r²SCAN+rVV10 predicts that the (110) surface of Co4Pt5Zn (P4/mmm) (3.8 Å film) has a net magnetization of 1.06 μB per atom.
r²SCAN+SOC gives the (110) surface plane of cubic HfPdRhSn (F-43m) (4.6 Å thick layer) an electronic density of states near the Fermi level (within about 0.2 eV) of 0.711 states/eV per atom.
WC predicts that La substituting for K in KAg2 (P63/mmc) (1 in 12) has an electronic density of states near the Fermi level (within about 0.4 eV) of 0.341 states/eV per atom.
MS-B86bl gives the (110) surface plane of tetragonal CaZn₅Zr₄ (P4/mmm) (9.5 Å thick layer) a calculated band-gap energy of 0.00 eV.
PBEsol predicts that a neutral palladium-site vacancy (site 2 of 5) in tetragonal CrGaPd₁₄ (P4/mmm) (32-site supercell) has an electronic density of states near the Fermi level (within about 0.4 eV) of 1.271 states/eV per atom, a near-E_F spin polarization of 16.49 % and a maximum local spin moment of 2.865 μ_B.
PET-OMat-S (machine-learned potential) predicts that rhombohedral CGe₅Pb₂Si₄ (R3) has a G_VRH of 8.35 GPa, a modulus of elasticity (Hill average) of 23.83 GPa, an elastic tensor component C11 of 84.30 GPa, an elastic tensor component C12 of 45.41 GPa, an elastic tensor component C13 of 39.04 GPa and an elastic tensor component C33 of 74.54 GPa.
HSE06 predicts that the (100) surface of GeSi2 (P21/m) (11.0 Å film, hydrogen-capped) has a calculated smallest valence-to-conduction band gap at the same k-point of 1.777 eV and a surface energy referenced to the bulk and molecular H₂ of 0.598 J m-2.
r2SCAN predicts that a silicon dopant on a carbon site (next to 1 Nb and 5 Ti) in monoclinic C₄Nb₂Ti₃ (C2/m) (site fraction 1/12) has an electronic density of states near the Fermi level (within about 0.4 eV) of 0.358 states/eV per atom.
PBEsol+DMFT predicts that the (100) surface plane of tetragonal CoGaMn (I4mm) (5.9 Å thick layer) has a largest local d moment surviving at long times in the paramagnet of 3.753 μ_B and a largest instantaneous d-shell moment m_inst of 3.856 μ_B.
PBEsol predicts that a neutral Pr vacancy in PrCu2Ge2 (I4/mmm) (25-atom cell) has an average outward displacement of the defect's nearest neighbors of -0.004 angstrom and a maximum host-atom displacement of 0.033 angstrom.
HSE06 gives a tantalum dopant on a molybdenum site in WC-type CMo (site fraction 1/18) (remark: doubtful: it includes the strain energy of another functional's geometry) a substitution energy E_sub of -0.25 eV.
r2SCAN gives a tin dopant on an indium site in cubic Cu₄DyIn (F-43m) (site fraction 1/4) (remark: doubtful: the cells may be in different spin or electronic states, so their differences needn't come from the stated change) an electronic density of states near the Fermi level (within about 0.4 eV) of 0.769 states/eV per atom, a near-E_F spin polarization of -79.45 %, a total magnetic moment per cell of 19 μ_B and a maximum local spin moment of 4.694 μ_B.